First-principles data

Compound; Symmetry; Case; Method; Result
orthorhombic Cs1 Fe1 O4 Si1; Pmc2₁; -; HSE06; volume 17.4 Å³/atom
Ni5Rh6Be5; P4/mmm; double counting: fixed, kelvin: 600; PBEsol+DMFT at 600 K with a fixed double counting; magnetic ions' share of the states at the poorer edge of the gap by DMFT, taken as 0 if there is no gap or a wide band sets it 0.00 %
monoclinic As1 O4 W1; C2/m; -; r2SCAN; net moment 0.00 μB/atom
orthorhombic Ag1 Cs1 I2(110) surface; Cmc2₁; -; r2SCAN; surface energy 0.13 J/m2
monoclinic Ge1 Nb1 Te4 Ti1; Cm; -; r2SCAN+rVV10; "largest atomic moment 0.97 μB; magnetisation 0.07 T; size of the spin polarisation at Fermi level 30 %; lead of parallel spins over the best other order 388 meV per magnetic atom"
tetragonal V6 W1 Y1; P4/nmm; -; r2SCAN; "density 7.36 g/cm³; energy above competing phases 62 meV/atom; cohesive energy 4.98 eV/atom; states at Fermi level 1.34 per eV per atom"
hexagonal Nb7 S2 Se14 Ti2 W1; P6̄m2; -; r2SCAN+rVV10; volume 20.5 Å³/atom
cubic Cd3 Pr1; Fm3̄m; -; PBEsol; "shear modulus 26 GPa; Young's modulus 70 GPa"